Relaxed structures from a DFT study of C on O's site next to Nb on Hf's site in HfO2 (P21/c); on the O site with 4 Hf at a mean 2.20 Å

They can include metastable forms, forms that only their symmetry keeps from distorting, and reference structures, such as a clean host or a free molecule. Many lattices were held, and may come from another functional. Learned potentials proposed many of the starting structures, and made any amorphous part.

A supercell with the defect (1 C, 47 Hf, 1 Nb and 95 O atoms, net moment 1 μB), relaxed in HSE06:
144
Lattice="-4.2489 10.3633 -5.2169 4.2489 10.3633 5.2169 11.0918 -5.1816 -5.2374" pbc="T T T"
Nb 7.75 5.453 -8.941
O 6.204 6.492 -7.994
O 6.663 3.858 -7.689
O 6.644 9.015 -7.729
O 8.481 0.871 -7.044
O 8.461 6.024 -7.01
O 3.38 6.072 -7.042
O 8.484 11.233 -7.049
Hf 5.083 10.147 -6.756
Hf 5.086 4.957 -6.749
Hf 7.308 2.376 -6.312
Hf 2.191 7.559 -6.307
Hf 7.312 7.56 -6.308
O -1.152 8.601 -6.058
O 9.024 -1.719 -6.037
O 9.034 3.448 -6.038
O 3.905 3.472 -6.013
O 3.907 8.649 -6.025
O 9.027 8.64 -6.034
O 10.865 -3.905 -5.356
O 10.852 1.254 -5.352
O 5.743 6.442 -5.357
O 10.856 11.612 -5.354
O 5.738 1.257 -5.339
O 0.627 6.44 -5.33
O 10.85 6.437 -5.345
O 0.616 11.621 -5.331
O 5.733 11.62 -5.346
O 6.214 3.925 -5.099
O 1.112 9.113 -5.104
O 6.221 9.109 -5.119
O 8.05 1.719 -4.425
O 2.941 6.895 -4.426
O 8.045 6.908 -4.421
O -2.204 12.061 -4.396
O 2.93 12.082 -4.423
O 8.045 12.078 -4.445
Hf 9.76 -2.368 -4.159
Hf 4.65 2.807 -4.136
Hf 9.766 2.803 -4.148
Hf -0.474 7.997 -4.148
Hf 4.653 7.99 -4.146
Hf 9.767 7.992 -4.146
Hf -0.447 13.177 -4.127
Hf 4.653 13.168 -4.145
Hf 9.769 13.201 -4.134
Hf 6.872 0.217 -3.704
Hf 11.989 0.213 -3.714
Hf 1.758 5.402 -3.698
Hf 6.875 5.398 -3.701
Hf 11.983 5.397 -3.711
Hf 1.757 10.579 -3.695
Hf 6.879 10.586 -3.708
Hf 11.983 10.59 -3.717
Hf 6.872 15.762 -3.698
O 8.589 -0.872 -3.425
O 3.468 4.302 -3.403
O 8.592 4.311 -3.426
O -1.659 9.543 -3.412
O 3.472 9.488 -3.416
O 8.594 9.496 -3.424
O 3.483 14.672 -3.424
O 8.566 14.656 -3.392
O 5.31 1.335 -2.729
O 10.424 1.328 -2.74
O 0.191 6.52 -2.729
O 5.306 6.513 -2.735
O 10.419 6.517 -2.735
O 0.185 11.701 -2.719
O 5.307 11.696 -2.733
O 10.426 11.705 -2.733
O 5.308 16.879 -2.728
O 5.789 -1.334 -2.508
O 0.67 3.845 -2.499
O 5.781 3.848 -2.494
O 10.897 3.846 -2.511
O 0.648 9.031 -2.503
O 5.785 9.027 -2.509
O 10.901 9.032 -2.513
O 0.671 14.206 -2.502
O 5.787 14.21 -2.503
O 2.512 0.879 -1.819
O 7.615 0.87 -1.818
O 7.615 6.049 -1.814
O 2.498 6.053 -1.813
O 12.731 6.06 -1.833
O 2.496 11.229 -1.81
O 7.62 11.242 -1.824
O 2.502 16.386 -1.813
Hf 4.221 -0.219 -1.536
Hf -0.897 4.97 -1.531
Hf 4.213 4.963 -1.528
Hf 9.333 4.963 -1.536
Hf -0.9 10.148 -1.514
Hf 4.219 10.146 -1.536
Hf 9.335 10.153 -1.541
Hf -0.889 15.333 -1.522
Hf 4.219 15.328 -1.532
Hf 1.324 2.374 -1.108
Hf 6.441 2.371 -1.09
Hf 11.56 2.37 -1.095
Hf 1.321 7.557 -1.089
Hf 6.443 7.558 -1.096
Hf 11.551 7.558 -1.1
Hf 1.327 12.736 -1.082
Hf 6.442 12.74 -1.092
Hf 1.327 17.931 -1.108
O 3.036 3.455 -0.787
O 8.156 3.46 -0.813
O 13.264 3.474 -0.817
O 3.039 8.644 -0.809
O 8.161 8.645 -0.816
O 3.049 13.814 -0.811
O 4.878 6.437 -0.125
O 9.988 6.44 -0.126
O 4.875 11.619 -0.123
O 0.242 3.923 0.112
O 5.347 3.922 0.114
O 10.465 3.927 0.102
O 0.242 9.105 0.115
O 5.352 9.107 0.098
O 10.47 9.107 0.098
O 0.243 14.285 0.114
O 5.352 14.289 0.109
C 0.389 19.57 0.219
O 2.07 6.892 0.791
O 7.182 6.908 0.796
O 12.304 6.892 0.778
O 2.069 12.08 0.8
O 7.183 12.082 0.789
O 2.068 17.28 0.801
Hf 3.785 7.984 1.069
Hf 8.901 7.99 1.072
Hf 3.784 13.171 1.075
Hf 6.018 5.398 1.521
Hf 6.01 10.578 1.514
O 2.604 4.293 1.811
O 2.604 9.483 1.805
O 7.73 9.499 1.79
O 2.613 14.68 1.798
O 4.44 6.51 2.481
O 4.446 11.7 2.488
O 4.915 9.026 2.694
Hf 3.343 10.142 3.681
